DFT results

Task: estimate the r2SCAN with spin–orbit coupling result for Rb2Ti(PO4)2 (P-3, No. 147).
Answer: spin splitting of the valence band 0.00 meV, linear-in-k valence-band spin-splitting parameter 0.00 eV Å, spin splitting of the conduction band 0.00 meV and CB spin-splitting coefficient α 0.00 eV Å

Task: estimate the r2SCAN+rVV10 result for Sr3BiTe4 (I4/mmm, No. 139).
Answer: volume 36.3 Å³ per atom

Task: estimate the r2SCAN meta-GGA result for CuInHfSe3 (P21/m, No. 11).
Answer: effective hole mass parallel to b 0.79 mₑ, effective hole mass along a direction tilted 20° from the normal to the a–b plane 1.4 mₑ and hole effective mass at 20° from the a axis 5.5 mₑ

Task: estimate the r2SCAN meta-GGA result for SrAg5In (I-4m2, No. 119).
Answer: electric field gradient Vzz at Sr -1.66 ×10²¹ V/m², EFG asymmetry parameter η at the Sr site 0.00, abs(CQ) for Sr 12.3 MHz, position of the highest-frequency peak in the strontium NQR spectrum 2.04 MHz, electric field gradient Vzz at In -2.35 ×10²¹ V/m² and EFG asymmetry parameter η at the In site 0.00

Q: What does r2SCAN meta-GGA give for Hf6MoZn5 (Cmmm, No. 65)?
A: The hafnium 5d occupation number per atom is 3.4, the mean energy of the filled hafnium 5d states measured from the Fermi level is -1.87 eV, the molybdenum 4d occupation number per atom is 5.6, the mean energy of the filled molybdenum 4d states measured from the Fermi level is -1.61 eV, the zinc 3d occupation number per atom is 9.9 and the mean energy of the filled zinc 3d states measured from the Fermi level is -7.23 eV.

Experiment gives AsS (realgar (α), P21/c) a formation enthalpy of -34.5 kJ/mol (298 K).
Task: estimate the r2SCAN+rVV10 result for arsenic monosulfide (AsS) (P212121, No. 19).
Answer: E_f -0.04 eV atom⁻¹

Task: estimate the r2SCAN meta-GGA result for CuIn5 (P4/mmm, No. 123).
Answer: E_f 0.04 eV atom⁻¹

Task: estimate the r2SCAN meta-GGA result for Pu3PbH (Pm-3m).
Answer: interband ε2 at 0.5 eV 21, interband ε2 at 0.75 eV 20, interband ε2 at 1 eV 27, interband ε2 at 1.25 eV 29, interband ε2 at 1.5 eV 22 and interband ε2 at 2 eV 23

Q: What does r2SCAN+rVV10 give for WMoTe2Se2 (P-6m2)?
A: The electric field gradient Vzz at Te is -15.2 ×10²¹ V/m², the EFG asymmetry parameter η at the Te site is 0.00, the electric field gradient Vzz at Se is -11.1 ×10²¹ V/m² and the EFG asymmetry parameter η at the Se site is 0.00.

Q: What does r2SCAN shifted to the HSE06 gap give for Na2SnGe2O6(OH)2 (P-1, No. 2)?
A: The RI (long-wavelength limit) is 1.67, the electronic contribution to the dielectric constant is 2.78, the n(589 nm) is 1.69, the optical birefringence (λ → ∞) is 0.028, the birefringence value (Δn) at λ = 589 nm is 0.029 and the Abbe number Vd is 48.

Task: estimate the r2SCAN+rVV10 result for Cs2ZnP2Se6 (P-1, No. 2).
Answer: energy above hull (E_hull) 0.0 meV atom⁻¹, cohesive energy (E_coh) 3.20 eV atom⁻¹ and D_calc 4.35 g/cm^3

Q: What does r2SCAN meta-GGA give for BiGaWO6 (P-31c)?
A: The average Bader volume of Bi is 17.7 Å^3, the average Bader volume of Ga is 6.9 Å^3, the average Bader volume of W is 8.6 Å^3 and the average Bader volume of O is 13.5 Å^3.

Task: estimate the r2SCAN meta-GGA result for RbPb2F7 (Cmmm, No. 65).
Answer: DOS at the Fermi level 0.23 per eV per atom

Task: estimate the r2SCAN meta-GGA result for Ca2Au2In3 (C2/m, No. 12).
Answer: E_f -0.62 eV atom⁻¹

Task: estimate the r2SCAN+U result for TbCdCr2O8 (I-4m2, No. 119).
Answer: E_f -2.20 eV atom⁻¹

Q: What does r2SCAN meta-GGA give for La7CoPt4 (Cm, No. 8)?
A: The electric field gradient Vzz at Co is -0.92 ×10²¹ V/m², the EFG asymmetry parameter η at the Co site is 0.02, the abs(CQ) for Co is 9.39 MHz and the position of the highest-frequency peak in the cobalt NQR spectrum is 2.01 MHz.